Simulation summary

| formula | symmetry | case | method | remark | result | measured |
|---|---|---|---|---|---|---|
| trigonal Cu₂GaScO₄ (copper gallium scandium oxide) | P-3m1 | In substitutional on Ga, substituted fraction x = 1/4 | PBE | - | theoretical maximum gap around the Fermi energy 0.985 eV; theoretical E_LUMO − E_HOMO 0.985 eV | - |
| tetragonal In₂AlAs₃ (indium aluminum arsenide) | I-4m2 | - | WC | - | theoretical maximum gap around the Fermi energy 0.361 eV; theoretical E_LUMO − E_HOMO 0.361 eV | - |
| trigonal Cd₅HgTe₆ (cadmium mercury telluride) | P3m1 | - | HSE06@PBE | - | theoretical maximum gap around the Fermi energy 1.128 eV; theoretical E_LUMO − E_HOMO 1.128 eV | - |
| ilmenite sodium bismuthate(V) | - | Mg substitutional on Na, substituted fraction x = 1/6 | PBEsol | doubtful | theoretical maximum gap around the Fermi energy 0.795 eV | undoped NaBiO3 (R-3): band gap 2.53 eV |
| rhombohedral Ga₇Te₁₀ (gallium telluride) | R32 | Si substitutional on Ga (site 1 of 3), substituted fraction x = 1/14 | PBE | - | theoretical maximum gap around the Fermi energy 0.783 eV; theoretical E_LUMO − E_HOMO 0.000 eV | - |
| MgZnO2 | P3m1 | - | HSEsol | - | theoretical maximum gap around the Fermi energy 3.204 eV; theoretical E_LUMO − E_HOMO 3.204 eV | Mg0.5Zn0.5O (alloy): band gap 4.5 eV (film) |
| WO3 | Pm-3m | N substituting for O, 4.17% N | r²SCAN | - | theoretical maximum gap around the Fermi energy 0.359 eV; theoretical E_LUMO − E_HOMO 0.000 eV | undoped WO3 (P21/c): band gap 2.7 eV (indirect) |
| tetragonal B₂PAs | P-4m2 | - | LDA | - | theoretical maximum gap around the Fermi energy 1.086 eV; theoretical E_LUMO − E_HOMO 1.086 eV | - |
| β-silicon nitride | P6₃/m | C substitutional on N (site 1 of 2), substituted fraction x = 1/16 | PBE+D3(BJ) | - | theoretical maximum gap around the Fermi energy 2.332 eV; theoretical E_LUMO − E_HOMO 0.610 eV | undoped Si3N4 (amorphous): band gap 5.0 eV (stoichiometric) |
| monoclinic SnSiO₄ | P2₁ | - | HSE06@PBE | - | theoretical maximum gap around the Fermi energy 4.649 eV; theoretical E_LUMO − E_HOMO 4.649 eV | - |
| trigonal MgCdPI | P3m1 | As substitutional on P, ε_biaxial = -1%, strain plane (0001) in the ordered-cell basis, doping level 1/9 | RPBE | doubtful | theoretical maximum gap around the Fermi energy 0.593 eV | - |
| 6H-silicon carbide | P6₃mc | - | HSE06@PBE | - | theoretical maximum gap around the Fermi energy 2.970 eV; theoretical E_LUMO − E_HOMO 2.970 eV | band gap 3.03 eV (6H, 0 K, indirect) |
| monoclinic GaAl₅N₆ (gallium aluminum nitride) | Cm | neutral missing Al atom (site 4 of 5), 36 atoms per supercell | PBE0@PBE | - | theoretical maximum gap around the Fermi energy 2.578 eV; theoretical E_LUMO − E_HOMO 1.286 eV; total spin moment per cell 3 μB; highest spin magnetic moment among all atomic sites 0.221 μB | - |
| rhombohedral lithium hexafluoroniobate | R-3 | Ta substitutional on Nb, substituted fraction x = 1/4 | PBEsol | - | theoretical maximum gap around the Fermi energy 5.446 eV; theoretical E_LUMO − E_HOMO 5.446 eV | - |
| trigonal InAl₂P₂As | P3m1 | Se substitutional on P (next to 1 Al and 3 In), substituted fraction x = 1/8 | PBE0 | - | theoretical maximum gap around the Fermi energy 1.847 eV; theoretical E_LUMO − E_HOMO 0.000 eV | - |
| GaAl2P3 | P3m1 | neutral Al vacancy (site 1 of 2), 24-atom cell | LDA | - | theoretical maximum gap around the Fermi energy 1.131 eV; theoretical E_LUMO − E_HOMO 0.000 eV | - |
| Cd3ZnS2Se2 | P3m1 | neutral Cd-on-Se antisite (next to 1 Cd and 3 Zn), 32-atom cell | PBE | - | theoretical maximum gap around the Fermi energy 0.885 eV; theoretical E_LUMO − E_HOMO 0.213 eV | - |
| rhombohedral Y₃Sc₄N₇ (yttrium scandium nitride) | R3m | - | HSE06+D3(BJ) | - | theoretical maximum gap around the Fermi energy 0.893 eV; theoretical E_LUMO − E_HOMO 0.893 eV | - |
| orthorhombic Ga₄AlP₅ (gallium aluminum phosphide) | Imm2 | - | MS2 | - | theoretical maximum gap around the Fermi energy 1.921 eV; theoretical E_LUMO − E_HOMO 1.921 eV | - |
| trigonal W₃MoSe₅Te₃ | P3m1 | neutral missing Te atom (site 1 of 3), 36 atoms per supercell | rev-vdW-DF2 | - | theoretical maximum gap around the Fermi energy 0.456 eV; theoretical E_LUMO − E_HOMO 0.456 eV | - |
| InAl2Sb3 | P3m1 | neutral In interstitial, 36-atom cell | AM05 | - | theoretical maximum gap around the Fermi energy 0.504 eV; theoretical E_LUMO − E_HOMO 0.000 eV | - |
| trigonal Mg₂Zn₂S₃Se | P3m1 | neutral Mg self-interstitial, 32 atoms per supercell | HSE06@PBE | - | theoretical maximum gap around the Fermi energy 1.288 eV; theoretical E_LUMO − E_HOMO 1.288 eV | - |
| Sc2In2GaN5 | R3m | S substituting for N (next to 3 In and 3 Sc), 1 in 20 | PBE | - | theoretical maximum gap around the Fermi energy 0.855 eV; theoretical E_LUMO − E_HOMO 0.000 eV | - |
| SnGeSiN4 | Pm | neutral Sn vacancy (site 1 of 2), 28-atom cell | r²SCAN | - | theoretical maximum gap around the Fermi energy 0.535 eV; theoretical E_LUMO − E_HOMO 0.000 eV | - |
| MoCrS4 | P-6m2 | - | B3LYP | - | theoretical maximum gap around the Fermi energy 1.026 eV; theoretical E_LUMO − E_HOMO 1.026 eV | - |
| rhombohedral Sc₂ZnGeO₆ | R3 | neutral Zn antisite on the Sc site (site 1 of 2), 40 atoms per supercell | HSE03 | - | theoretical maximum gap around the Fermi energy 4.202 eV; theoretical E_LUMO − E_HOMO 0.000 eV; total spin moment per cell 1 μB; highest spin magnetic moment among all atomic sites 0.166 μB | - |
| trigonal GaAlB₄N₆ | P3m1 | neutral Al antisite on the Ga site, 48 atoms per supercell | HSE06@PBE | - | theoretical maximum gap around the Fermi energy 4.702 eV; theoretical E_LUMO − E_HOMO 4.702 eV | - |
| MoWS2Te2 | P3m1 | neutral Te vacancy (next to 3 W), 24-atom cell | r2SCANh | - | theoretical maximum gap around the Fermi energy 0.776 eV; theoretical E_LUMO − E_HOMO 0.776 eV | - |
| ThTi2O6 | C2/c | - | r²SCAN | - | theoretical maximum gap around the Fermi energy 3.662 eV; theoretical E_LUMO − E_HOMO 3.662 eV | - |
| cubic aluminum nitride | Fm-3m | O substitutional on N, substituted fraction x = 1/16 | r²SCAN | - | theoretical maximum gap around the Fermi energy 5.085 eV; theoretical E_LUMO − E_HOMO 0.000 eV | undoped AlN (P63mc): band gap 6.1 eV |
| boron arsenide | - | freestanding sheet | r²SCAN | - | theoretical maximum gap around the Fermi energy 0.983 eV; theoretical E_LUMO − E_HOMO 0.983 eV | - |
| monoclinic In₂BSbAs₂ | Cm | neutral Sb antisite on the B site, 30 atoms per supercell | HSEsol | - | theoretical maximum gap around the Fermi energy 0.820 eV; theoretical E_LUMO − E_HOMO 0.820 eV | - |